When ScAl7N8 [No. 8] is calculated with DFT-r2SCAN, the nearest neighbours (Al–N) is 1.87 Å and the nearest neighbours (Sc–N) is 2.02 Å. We ran r2SCAN+rVV10 on BiAuTe2 [No. 62] and found that its nearest neighbours (Au–Te) is 2.67 Å and its nearest neighbours (Bi–Te) is 2.96 Å. We ran r2SCAN+U on orthorhombic yttrium orthoferrite and found that its nearest neighbours (Fe–O) is 2.01 Å and its nearest neighbours (Y–O) is 2.23 Å. When Ba6IrO2 [No. 15] is calculated with r2SCAN+rVV10, the nearest neighbours (Ba–O) is 2.41 Å and the nearest neighbours (Ba–Ir) is 2.97 Å. When Ba2Hg [No. 139] is calculated with r2SCAN+rVV10, the nearest neighbours (Ba–Hg) is 3.53 Å. When Tl4BiBr7 [C2/m] is calculated with r2SCAN+rVV10, the nearest neighbours (Bi–Br) is 2.79 Å and the nearest neighbours (Tl–Br) is 2.93 Å. We ran DFT-r2SCAN on Zn3BeS4 [I-42m] and found that its nearest neighbours (Be–S) is 2.13 Å and its nearest neighbours (Zn–S) is 2.32 Å. When NbS2I2 [No. 12] is calculated with r2SCAN+rVV10, the nearest neighbours (S–S) is 2.02 Å, the nearest neighbours (Nb–S) is 2.48 Å and the nearest neighbours (Nb–I) is 2.96 Å. We ran r2SCAN+rVV10 on Ba2AuSi [No. 160] and found that its nearest neighbours (Au–Si) is 2.60 Å, its nearest neighbours (Ba–Si) is 3.37 Å and its nearest neighbours (Ba–Au) is 3.38 Å. We ran DFT-r2SCAN on ScZr5N6 [No. 12] and found that its nearest neighbours (Sc–N) is 2.25 Å and its nearest neighbours (Zr–N) is 2.27 Å. When BiNi2Te2 [No. 166] is calculated with r2SCAN+rVV10, the nearest neighbours (Ni–Te) is 2.48 Å and the nearest neighbours (Bi–Ni) is 2.82 Å. We ran DFT-r2SCAN on KSc2F7 [Cmmm] and found that its nearest neighbours (Sc–F) is 2.02 Å and its nearest neighbours (K–F) is 2.82 Å. When cubic perovskite CsHgF3 [Pm-3m] is calculated with DFT-r2SCAN, the nearest neighbours (Hg–F) is 2.29 Å and the nearest neighbours (Cs–F) is 3.24 Å. When alpha-strontium manganite [No. 194] is calculated with r2SCAN+U, the nearest neighbours (Mn–O) is 1.88 Å and the nearest neighbours (Sr–O) is 2.72 Å. When CeAs2O6F2 [P-3m1] is calculated with r2SCAN+rVV10, the nearest neighbours (As–O) is 1.66 Å, the nearest neighbours (As–F) is 1.71 Å and the nearest neighbours (Ce–O) is 2.23 Å. When TlYI4 [No. 12] is calculated with r2SCAN+rVV10, the nearest neighbours (Y–I) is 2.98 Å and the nearest neighbours (Tl–I) is 3.46 Å. We ran DFT-r2SCAN on LaAuO3 [No. 57] and found that its nearest neighbours (Au–O) is 1.98 Å and its nearest neighbours (La–O) is 2.43 Å. When Y4AlN3 [P63/mmc] is calculated with DFT-r2SCAN, the nearest neighbours (Y–N) is 2.38 Å and the nearest neighbours (Y–Al) is 3.22 Å. When MgNb3O8 [No. 8] is calculated with DFT-r2SCAN, the nearest neighbours (Nb–O) is 1.76 Å and the nearest neighbours (Mg–O) is 1.97 Å. We ran DFT-r2SCAN on theta-alumina and found that its nearest neighbours (Al–O) is 1.75 Å. When Sr2YSbO6 [No. 14] is calculated with DFT-r2SCAN, the nearest neighbours (Sb–O) is 1.99 Å, the nearest neighbours (Y–O) is 2.23 Å and the nearest neighbours (Sr–O) is 2.53 Å. When monoclinic NiCo2Se4 is calculated with DFT-r2SCAN, the nearest neighbours (Co–Se) is 2.34 Å and the nearest neighbours (Ni–Se) is 2.47 Å. When CdI2-type nickel dioxide is calculated with r2SCAN+rVV10, the nearest neighbours (Ni–O) is 1.86 Å. We ran r2SCAN+rVV10 on ThS2Br2 [No. 2] and found that its nearest neighbours (S–S) is 2.09 Å, its nearest neighbours (Th–S) is 2.82 Å and its nearest neighbours (Th–Br) is 2.93 Å.